TlBi (F-43m), (110) surface, 9.9 Å film by DFT-PBE (remark: doubtful) → DOS near EF (about ±0.2 eV) 0.151 states/eV per atom
(101) Ru2LaP2 surface (#139), t_film = 7.5 Å by DFT-PBEsol → DOS near EF (about ±0.2 eV) 0.788 states/eV per atom